Simulation summary

| Crystal | Space group | Theory | Result |
|---|---|---|---|
| Pd2Te2Se | P21/m, No. 11 | r2SCAN | states at Fermi level with spin-orbit coupling 0.48 per eV per atom |
| Tm3Ir3Ga8 | Immm | r2SCAN | states at Fermi level with spin-orbit coupling 0.42 per eV per atom |
| Ir2NbSi | Cmcm | r2SCAN | states at Fermi level with spin-orbit coupling 0.45 per eV per atom; cohesive energy with spin-orbit coupling 6.68 eV/atom |
| NbInTe2 | P-6m2, No. 187 | r2SCAN+rVV10 | states at Fermi level with spin-orbit coupling 0.50 per eV per atom |